- MoO3-II [P21/m, monoclinic]: rev-vdW-DF2 mean interlayer distance 7.067 Å
- tungsten molybdenum rhenium sulfide (W2MoReS8) [Pm, monoclinic]: PBE+D3(BJ) mean interlayer distance 6.034 Å